1. α-cristobalite SiO$_2$(101) with a single-silanol density of 4.9 nm⁻², band of the Ge-O stretch of OH bonded to Ge (one mode per cell) at the reacting site before the step Ge-O-H* + Hf(NMe2)4 → Ge-O-Hf(NMe2)3* + HNMe2 (earlier: GeCl4 binds at O-H and loses Cl as HCl, then H2O replaces the grafted group's Cl with OH, releasing HCl (three times)), slab model with a cell area of 1.6 nm²: rev-vdW-DF2 (remark: such values missed their lab check in r2SCAN+rVV10) ω$_{harm}$ 694 cm⁻¹